Formula & Symmetry & System & experiment & Functional & Remark & Result \\
\hline
Pb2ZrTiO6 & Pmm2 & Bi substituting for Pb, 12.5% Bi & - & DFT (PBE) & doubtful: the moment doesn't fit the electron count, so bands are partly filled on this k-mesh & theoretical widest gap near the Fermi level 2.239 eV; theoretical gap between filled and empty levels 0.000 eV \\
epsilon-InSe & P-6m2 & As substituting for Se (site 1 of 2), 6.25% As & - & PBE+D3(BJ) & doubtful: the moment doesn't fit the electron count, so bands are partly filled on this k-mesh & net spin moment of the cell 0.556 μB; largest spin moment on one atom 0.050 μB \\
Mo2Se3Te & P3m1 & As substituting for Se (site 2 of 3), under -1.5% of biaxial strain in the (0001) plane, 1 in 27 & - & DFT (r2SCAN) & doubtful: it includes the strain energy of another functional's geometry & substitution energy 1.56 eV \\
rhombohedral Bi$_{2}$ScTiO$_{6}$ & R3, rhombohedral & - & - & DFT (PBEsol) & - & theoretical band gap 0.00 eV \\
WNbTe₄ & P6̄m2 & Ta-for-Nb substitution (Ta_Nb), 25% Ta doping & - & SCAN & doubtful: the cells may differ in a second way, such as a distortion that only some of them made, so their differences needn't come from the stated change & density of states within about 0.4 eV of the Fermi level 0.412 states/eV per atom \\
rhombohedral InScO$_{3}$ & R3c, rhombohedral & Pb replacing In, substitution level 1/8 & - & DFT (PBE) & - & substitution energy 2.18 eV \\
orthorhombic strontium titanate & Amm2, orthorhombic & - & SrTiO3 (perovskite): band gap 3.2 eV (approximate value) & TPSS & - & theoretical band gap 2.08 eV \\
LaSiGeTaO8 & I-4m2 & (100) surface, 10.4 Å film & - & rSCAN & - & electron affinity 4.21 eV \\
monoclinic Al$_{6}$SbP$_{2}$As$_{3}$ & Cm, monoclinic & - & - & DFT (PBE) & - & density 3.346 g/cm³; mean distance to the nearest neighbour 2.444 Å; lattice constant a 7.023 Å; lattice constant b 12.17 Å; lattice constant c 7.019 Å; β of the conventional cell 109.4 ° \\
Mg3F2Br4 & I4/mmm & (100) surface, 7.8 Å film & - & DFT (PBE) & - & electron affinity 3.47 eV \\
Al2NP & P3m1 & Ga substituting for Al (3-fold site), under -0.5% of biaxial strain in the (0001) plane (on the ordered crystal's own axes), 1 in 18 & - & PBE+D3 & doubtful: it includes the strain energy of another functional's geometry & substitution energy 1.19 eV \\
tetragonal VCr$_{2}$O$_{6}$ & P4$_{2}$/mnm, tetragonal & Nb replacing vanadium, substitution level 1/4 & - & DFT (PBEsol) & - & substitution energy -1.09 eV \\